crystal; space group; system; theory; remark; result
CaAuAl(101̄0) surface; P6̄2m, #189; 12.3 Å slab; r²SCAN; -; surface formation energy 0.9 J m⁻²
PdAu₁₄In; Amm2, #38; neutral gold vacancy (V_Au) (site 2 of 7), 32-atom host supercell; GGA-PBEsol; -; mean density of states in a window of roughly ±0.4 eV centred on EF 0.287 states/eV per atom
Mn₅Ni; P6̄2m, #189; -; GGA-PBEsol; -; lowest zone-centre optic mode frequency (negative when imaginary) 193.8 cm^-1
cadmium cyanamide; R3̄m, #166; iron-for-cadmium substitution (Fe_Cd), 1/13 substitution; r2SCAN+rVV10; -; "net magnetic moment of the simulation cell (spin only) 4 μ_B; maximum atom-resolved spin moment 3.557 μ_B"
La₃Bi₂Se; -; (101̄0) slab, thickness: approx. 12 Å, indexing: ordered cell, substitution: Mo for outermost Bi; optPBE-vdW; -; net magnetization 0.1 μB per atom
TaNb3O10; P1; neutral Ta-on-Nb antisite (site 3 of 3), 28-atom cell, from the pure elements; GGA-PBEsol; doubtful: it relaxed to a cell whose proportions differ from the given one's by over 8%; ΔEf -0.6 eV
Zr6CO; R32; neutral Zr vacancy (next to 2 O), 32-atom cell, from the pure elements; GGA-PBEsol; -; ΔEf 2.9 eV
Cs₂PdH₄; P4₂/mnm, #136; neutral hydrogen vacancy (V_H) (site 2 of 2), 28-site supercell, all Δμ = 0 relative to the elemental phases; LDA; doubtful: it includes the strain energy of another functional's geometry; ΔEf 1.5 eV
gallium antimonide; R3̄m, #166; neutral antisite gallium on the antimony sublattice (Ga_Sb), Ga-rich limit, 28-atom supercell; GGA-PBEsol; -; ΔEf 0.7 eV
KNaHg₂Br₆(112̄0) surface; R3̄, #148; 14.2 Å slab; LDA; doubtful: it includes the strain energy of another functional's geometry; surface formation energy 0.2 J m⁻²
MgHg₂SSe₂(010) surface; Cmc2₁, #36; 7.3 Å slab; HLE16; -; ionisation energy 7.3 eV
KBaVF₆; P3m1, #156; -; PBEsol+DMFT; -; "largest paramagnetic-state d-shell local moment at long times 1.964 μ_B; largest instantaneous d-shell moment m_inst 2.081 μ_B"